Simulation summary

| Crystal | Symmetry | Method | Remark | Result |
|---|---|---|---|---|
| MnZr(BO3)2 | R-3, #148 | r2SCAN+U | - | C15 6.7 GPa |
| La2CoIr | Amm2, #38 | r2SCAN | - | C44 25.3 GPa; C55 25.4 GPa; C66 18.6 GPa |
| Pd8Bi | I4/mmm, #139 | r2SCAN | - | C11 244 GPa; C12 103 GPa; C13 153 GPa; C33 190 GPa; C44 56.6 GPa; C66 9.5 GPa |
| C16H16CuN2O5 | P-1, #2 | r2SCAN+rVV10 | - | C45 6.6 GPa; C46 -2.4 GPa; C56 -0.5 GPa |
| Sc4Mg5Ag2 | P2/m, #10 | r2SCAN | elastically unstable | C46 -8.9 GPa |
| VMoSb4 | Cm | r2SCAN | - | C11 198 GPa; C12 52.1 GPa; C13 38.7 GPa; C22 156 GPa; C23 63.5 GPa; C33 171 GPa |
| Ba6Sr3Mg | P21/m, #11 | r2SCAN | - | C46 0.1 GPa |
| BaMnSn2F8 | P-1, #2 | r2SCAN+U+rVV10 | - | C44 10.2 GPa; C55 11.0 GPa; C66 23.4 GPa; C14 -3.6 GPa; C15 10.9 GPa; C16 -0.2 GPa |